Computed values

formula  case  functional  remark  Sc 2p3/2 binding energy (referenced to the vacuum level of the adsorbate-free surface, calibrated to one measured line) [eV]
α-cristobalite SiO2(101) with 4.9 single silanols per nm²  Sc atom (bonded to 11 C, and to O of the surface) of intact adsorbed Sc(MeCp)3, coverage 0.61 per nm²  HSE06 ΔSCF on r2SCAN+rVV10 geometries  its lab check passed, but had no case like this; partly dissociated, with a bond stretched by over 18%; its calibration, in a metal, may not carry over; less sure for a transition metal in a compound  404.93